Computed values

We ran PW6B95-D3(BJ)//ωB97X-D3(BJ) on the abstraction RuCl₄(g) + SiH₃(g) → RuCl₃(g) + SiH₃Cl(g) (remark: the same calculation in ωB97M-V missed its lab check on activation energies; a ground state's spin is unsure) and found that its transition-state enthalpy relative to the free reactants at 298 K for the quartet pathway is -202.8 kJ/mol.
We ran RPBE//PBE0-D3(BJ) on the gas-phase reaction Al(acac)I2 → Al(CH3)I2 + CH3C(O)CHCO (acac: acetylacetonate) (remark: the same calculation in ωB97M-V missed its lab check on main-group barriers; the saddle lies below the separated products; a bond opens before this saddle, over an unknown barrier) and found that its Eyring activation enthalpy at 298 K (single step) is 253.3 kJ/mol.
We ran PBE0-D3(BJ)//ωB97X-D3(BJ) on the gas-phase reaction Hf(CH3O)3Cp + cyclo[CH2SiH2CH2SiH2] → Hf(CH2SiH2CH2SiH2OCH3)(CH3O)2Cp (second reactant: a molecular model of a carbosilane ring of two Si; surface modeled: a low-k organosilicate) (remark: not checked against measurements) and found that its ΔH‡(298 K) relative to separated reactants on the singlet surface is 41.6 kJ/mol.
We ran PW6B95-D3(BJ)//ωB97X-D3(BJ) on gas-phase silyl group transfer between Al(C₂H₅)₃ and Si₂H₆ producing Al(C₂H₅)₂(SiH₃) and SiH₃CH₂CH₃ (remark: not checked against measurements) and found that its ΔH‡(298 K) relative to separated reactants on the singlet surface is 98.6 kJ/mol.
When gas-phase silyl group transfer between CuI and Si₂H₆ producing Cu(SiH₃) and SiH₃I is calculated with ωB97M-V//ωB97X-D3(BJ) (remark: not checked against measurements; the saddle lies below the separated products), the ΔH‡(298 K) relative to separated reactants on the singlet surface is 0.2 kJ/mol.
When the vapor-phase ligand metathesis of MoF₆ with Al(CH₃)₃ giving Mo(CH₃)F₅ and Al(CH₃)₂F is calculated with ωB97M-V//ωB97X-D3(BJ) (remark: not checked against measurements), the ΔH‡(298 K) relative to separated reactants on the singlet surface is 7.4 kJ/mol.
When the gas-phase reaction Hf(MeCp)2Me(OMe) + HF → Hf(MeCp)2MeF + MeOH is calculated with PBE0-D3(BJ) (remark: not checked against measurements; the reactants first form a complex; the barrier from the reactants' complex may be much higher), the one-step activation enthalpy at 298 K relative to the separated reactants is -23.0 kJ/mol and the activation entropy at 298 K and 1 bar for a single step, relative to separated reactants is -162 J/(mol K).
When the vapor-phase ligand metathesis of WOF₄ with Zn(C₂H₅)₂ giving WO(C₂H₅)F₃ and Zn(C₂H₅)F is calculated with ωB97M-V//ωB97X-D3(BJ) (ωB97X-V for some structures) (remark: not checked against measurements), the ΔH‡(298 K) relative to separated reactants on the singlet surface is 11.1 kJ/mol.
When the gas-phase ligand exchange GeCl4 + Al(CH3)3 → GeCl3CH3 + Al(CH3)2Cl is calculated with PW6B95-D3(BJ)//ωB97X-D3(BJ) (remark: not checked against measurements), the ΔH‡(298 K) relative to separated reactants on the singlet surface is 39.1 kJ/mol.
When the gas-phase reaction Al(acac)(CH3)2 → Al(CH3C(O)CHC(CH2)O)(CH3) + CH4 (acac: acetylacetonate) is calculated with RPBE//PBE0-D3(BJ) (remark: the same calculation in ωB97M-V missed its lab check on main-group barriers), the Eyring activation enthalpy at 298 K (single step) is 216.3 kJ/mol.
When the gas-phase reaction Hdmap → CH3N(CH3)CH2CHCH2 + H2O (Hdmap: 1-dimethylamino-2-propanol) is calculated with RPBE//PBE0-D3(BJ) (remark: the same calculation in ωB97M-V missed its lab check on main-group barriers), the Eyring activation enthalpy at 298 K (single step) is 240.9 kJ/mol.
We ran ωB97M(2)//PBE0-D3(BJ) on the gas-phase reaction In(OtBu)3 + H2O → In(OH)(OtBu)2 + tBuOH (remark: not checked against measurements; the saddle lies below the separated products; the reactants first form a complex; the barrier from the reactants' complex may be much higher) and found that its one-step activation enthalpy at 298 K relative to the separated reactants is -48.8 kJ/mol.
When the gas-phase abstraction BBr3 + H → BBr2 + HBr is calculated with PBE0-D3(BJ)//ωB97X-D3(BJ) (remark: the same calculation in ωB97M-V missed its lab check on activation energies; the saddle lies below the separated products), the enthalpic barrier at 298 K from infinitely separated reactants along the doublet reaction path is 51.0 kJ/mol.
When the formation of Si₂Cl₆ from SiCl₄ and SiCl₂ via gas-phase insertion is calculated with PBE0-D3(BJ)//ωB97X-D3(BJ) (remark: the same calculation in ωB97M-V missed its lab check on activation energies), the ΔH‡(298 K) relative to separated reactants on the singlet surface is 32.4 kJ/mol.
We ran ωB97M(2)//PBE0-D3(BJ) on the gas-phase reaction GaH2(OiPr) → GaH2(OH) + propene (remark: not checked against measurements) and found that its one-step enthalpy of the transition state relative to the reactants at 298 K is 257.9 kJ/mol.
When the gas-phase reaction GeMe3(OtBu) → GeMe3(OH) + Me2C=CH2 is calculated with r²SCAN-D4//PBE0-D3(BJ) (remark: not checked against measurements), the one-step enthalpy of the transition state relative to the reactants at 298 K is 221.7 kJ/mol.